Simulation summary

We ran r²SCAN, for the best-conducting or the mean polarisation on intermetallic PrSn₂ (#65) (remark: above a zero of ε1 at 1.18 eV that is too damped to count) and found that its energy ħω_pl of the lowest plasma resonance (highest-conductivity or mean polarisation) is 13.40 eV.
We ran r²SCAN, for the best-conducting or the mean polarisation on intermetallic Mn₂FeAl₃ (#123) (remark: above a zero of ε1 at 3.00 eV that is too damped to count) and found that its energy ħω_pl of the lowest plasma resonance (highest-conductivity or mean polarisation) is 18.05 eV.
When BaSc₂O₂ (barium scandium oxide) (#139) is calculated with r²SCAN+rVV10, for the best-conducting or the mean polarisation (remark: above a zero of ε1 at 0.24 eV that is too damped to count), the energy ħω_pl of the lowest plasma resonance (highest-conductivity or mean polarisation) is 11.46 eV.
When ScHf₆N (scandium hafnium nitride) (#15) is calculated with r²SCAN, for the best-conducting or the mean polarisation (remark: above a zero of ε1 at 0.69 eV that is too damped to count), the energy ħω_pl of the lowest plasma resonance (highest-conductivity or mean polarisation) is 16.11 eV.
We ran r²SCAN+rVV10, for the best-conducting or the mean polarisation on ordered Hf₀.₂Ti₀.₈Te₂ (#164) (remark: above a zero of ε1 at 0.47 eV that is too damped to count) and found that its energy ħω_pl of the lowest plasma resonance (highest-conductivity or mean polarisation) is 17.74 eV.
We ran r²SCAN, for the best-conducting or the mean polarisation on Hf₅NbC₆ (hafnium niobium carbide) (#12) (remark: above a zero of ε1 at 1.13 eV that is too damped to count) and found that its energy ħω_pl of the lowest plasma resonance (highest-conductivity or mean polarisation) is 16.85 eV.
We ran r²SCAN+rVV10, for the best-conducting or the mean polarisation on ScIrSi (scandium iridium silicide) (#62) (remark: above a zero of ε1 at 0.37 eV that is too damped to count) and found that its energy ħω_pl of the lowest plasma resonance (highest-conductivity or mean polarisation) is 19.87 eV.
We ran r²SCAN, for the best-conducting or the mean polarisation on intermetallic Mn₂Fe₃Al₄ (#164) (remark: above a zero of ε1 at 2.04 eV that is too damped to count) and found that its energy ħω_pl of the lowest plasma resonance (highest-conductivity or mean polarisation) is 18.05 eV.
We ran PBEsol, for the best-conducting or the mean polarisation on Cr₂C (chromium carbide) (#162) (wavelength: 633, thickness: 10) (remark: above a zero of ε1 at 4.63 eV that is too damped to count) and found that its energy ħω_pl of the lowest plasma resonance (highest-conductivity or mean polarisation) is 11.07 eV.
We ran r²SCAN, for the best-conducting or the mean polarisation on intermetallic Sr₄Pt (#64) (remark: above a zero of ε1 at 0.39 eV that is too damped to count) and found that its energy ħω_pl of the lowest plasma resonance (highest-conductivity or mean polarisation) is 5.10 eV.
When HfGe (hafnium germanide) (#62) is calculated with r²SCAN+rVV10, for the best-conducting or the mean polarisation (remark: above a zero of ε1 at 0.30 eV that is too damped to count), the energy ħω_pl of the lowest plasma resonance (highest-conductivity or mean polarisation) is 18.65 eV.
We ran r²SCAN, for the best-conducting or the mean polarisation on intermetallic TiMnSn₄ (#180) and found that its energy ħω_pl of the lowest plasma resonance (highest-conductivity or mean polarisation) is 14.81 eV.